Calculated properties

TiNF2* on N/Ti-terminated TiN(100) | rev-vdW-DF2 (remark: this method missed its lab check) | energy of formation from Ti(s), HF(g), NH3(g) and H2(g): -4.39 eV
an interstitial O2 molecule in amorphous In-Ga oxide (In:Ga = 3:1), at a site beside a void where it rests at charge 0 as a triplet O2 molecule, with O bonded to no metal, and O bonded to no metal, Fermi level at the conduction band minimum, against O2 gas | hybrid DFT (HSE06) (remark: a learned potential made the glass; not checked against measurements, and a related check on crystals missed; without dispersion; one site in one model) | energy of formation for charge state 0: 1.33 eV | energy of formation for charge state -1: 1.19 eV | energy of formation for charge state -2: 0.78 eV